Calculated properties

Crystal; Symmetry; Case; Theory; Volume [Å³/atom]
Li2ZnAsS4; I-42m; -; HSE06 hybrid DFT; 20.6
W3ZrTi2N6; P4/mmm; -; PET-OMat-S (machine-learned potential); 10.4
2H-VSe2; P63/mmc; -; optB88-vdW; 20.8
SrCa2As2; P-3m1; +1.2% (0001) biaxial strain; DFT (PBEsol); 29.9